We ran ωB97M-V//r2SCAN+rVV10 on the reaction O-HfBr3* + H2O → O-HfBr2(OH)* + HBr (co-reactant's ligand exchange; following O-H* + HfBr4 → O-HfBr3* + HBr; the grafted Hf is bonded to one O and one OH of the surface) on α-cristobalite SiO2(101) with 4.9 single silanols per nm² (1.63 nm² cell) (remark: not checked against measurements) and found that its E_ads of the unreacted molecule (negative = bound) is -1.00 eV, its overall reaction energy, from separated reactants to separated products is 0.26 eV, its pre-desorption reaction energy, from separated reactants to adsorbed products is 0.00 eV and its E_des of the gaseous product is 0.26 eV.
When the reaction N2H4 → NHNH2* + H* (dissociative adsorption) on bare Si(100), with buckled dimers (p(2×2)) (in-plane supercell area of 1.18 nm²) is calculated with r2SCAN+rVV10 (remark: not checked against measurements), the binding energy of the reactant to the surface (negative if bound) is -1.88 eV, the E_rxn of the product vs. separated reactants is -2.24 eV and the reaction energy (from the separated reactants to the product, at the best site found) is -2.78 eV.
When the reaction SiH4(g) + Cl* → SiH3* + HCl(g) (exchange with a surface group; the two bonds swap partners) at a surface Ge atom next to Ge on Cl-covered Si(001)-2×1 (2.36 nm² cell) is calculated with ωB97M-V//r2SCAN+rVV10 (remark: not checked against measurements), the E_ads of the unreacted molecule (negative = bound) is -0.16 eV.
When the etch step (*Ge)2(*GeCl)GeCl + H2O(g) → (*Ge)2(*GeCl)Ge(OH) + HCl(g) (H2O replacing Cl) on Ge(100)-(2×1), with one Cl on each dimer atom (1.28 nm² cell) is calculated with HSE06-D3(BJ)//r2SCAN+rVV10 with a CCSD(T) cluster correction (remark: not checked against measurements), the adsorption energy ΔE_ads of the unreacted species (more negative = more strongly bound) is -0.49 eV, the energy of the separated products relative to the separated reactants is 0.56 eV, the energy change on forming the adsorbed products from the separated reactants is 0.38 eV and the desorption energy of the gas-phase product is 0.18 eV.
When the reaction N-SiH2(NEt2)* + N → N-SiH2(NEtCHMe)* + NH (hydrogen abstraction by a radical; following N-H* + SiH2(NEt2)2 → N-SiH2(NEt2)* + HNEt2; the grafted Si is bonded to one NH of the surface) on β-Si₃N₄(0001) slab with 6.0 NH₂ and 6.0 NH surface sites per nm² (in-plane supercell area of 1.50 nm²) is calculated with rev-vdW-DF2//r2SCAN+rVV10 (remark: not checked against measurements; no other adsorption site was searched), the binding energy of the reactant to the surface (negative if bound) is -0.06 eV.
We ran RPBE//r2SCAN+rVV10 on the ligand transfer F* + SiHCl(CH3)2 → Cl* + SiHF(CH3)2, which hands Cl to a top Al atom (originally bonded to 6 F) on six-coordinate site of α-AlF₃(011̄2) (surface area of 1.92 nm² per cell) (remark: not checked against measurements) and found that its adsorption energy E_ads prior to reaction, with negative values for exothermic adsorption is -0.05 eV, its net reaction energy including product desorption, relative to the separated reactants is 0.09 eV, its energy of the adsorbed product state with respect to the separated reactants is -0.38 eV and its desorption energy (E_des) of the gas-phase product is 0.47 eV.